crystal & symmetry & case & theory & result \\
\hline
AlAsGaP & #25 & uniaxial strain ∥ [010]: -1.6% & WC & directionally averaged hole effective mass (harmonic mean) 0.210 mₑ \\
PdAu7 & Fm-3m & - & LDA & bulk modulus B0 194 GPa \\